According to r²SCAN, Cu diffusion by exchange with a vacancy in AlRh [Pm-3m, cubic] (on Rh's site, paired with a vacancy of Rh) (remark: not checked against measurements; an upper bound; activation energies built on it missed their lab check) has a migration barrier (in all three dimensions) of 3.54 eV and a top of the highest hop in which the guest moves (above the lowest guest-vacancy pair) of 2.47 eV.